DFT results

Ga2NAs (space group P-4m2) / GGA-PBEsol / cell parameter a 3.595 angstrom / cell length c 5.077 angstrom / mass density 5.780 g/cm^3 / avg. NN distance rNN 2.134 angstrom / minimum distance from As to its nearest neighbors 2.368 angstrom / maximum distance from As to its first-shell neighbors 2.368 angstrom
ZrRu₃C (zirconium ruthenium carbide) (space group Pm3̄m, cubic) / GGA-PBEsol / cell parameter a 4.047 angstrom / mass density 10.19 g/cm^3 / avg. NN distance rNN 2.191 angstrom / minimum distance from Ru to its nearest neighbors 2.023 angstrom / maximum distance from Ru to its first-shell neighbors 2.023 angstrom
intermetallic WMo (space group Cmmm, orthorhombic) / LDA / cell parameter a 3.128 angstrom / cell length b 4.427 angstrom / cell length c 4.430 angstrom / mass density 15.15 g/cm^3 / avg. NN distance rNN 2.710 angstrom
Ba₂Mn₂Sb₃Bi (space group Immm, orthorhombic), under biaxial strain of +1.5% in the (001) plane / GGA-PBE / cell parameter a 4.556 angstrom / cell length b 4.629 angstrom / cell length c 24.14 angstrom / mass density 6.255 g/cm^3 / avg. NN distance rNN 3.095 angstrom / minimum distance from Sb to its nearest neighbors 2.749 angstrom
chalcopyrite copper gallium selenide, P = 4 GPa / GGA-PBE / cell parameter a 5.564 angstrom / cell length c 11.04 angstrom / mass density 5.658 g/cm^3 / avg. NN distance rNN 2.392 angstrom / minimum distance from Ga to its nearest neighbors 2.426 angstrom / maximum distance from Ga to its first-shell neighbors 2.426 angstrom [experiment: CuGaSe2 (chalcopyrite, I-42d) at ambient pressure: a = 5.618, c = 11.01 Å (298 K), density 5.56 g/cm³]
PtZrTiS₆ (platinum zirconium titanium sulfide), sheet / r²SCAN / cell parameter a 6.051 angstrom / avg. NN distance rNN 2.435 angstrom / vertical height h between the lowest and highest atoms 2.848 angstrom / minimum distance from S to its nearest neighbors 2.417 angstrom / maximum distance from S to its first-shell neighbors 2.561 angstrom
Ni5Zn4Ga (space group P4/m) / GGA-PBE / cell parameter a 6.628 angstrom / cell length c 2.777 angstrom / mass density 8.504 g/cm^3 / avg. NN distance rNN 2.495 angstrom
Sn4GeSe10 (space group P-3m1), -1.2% uniaxial strain along [1-100] / PBE+D3(BJ) / cell parameter a 3.762 angstrom / cell length c 29.99 angstrom / mass density 5.998 g/cm^3 / avg. NN distance rNN 2.683 angstrom / minimum distance from Se to its nearest neighbors 2.606 angstrom / maximum distance from Se to its first-shell neighbors 2.715 angstrom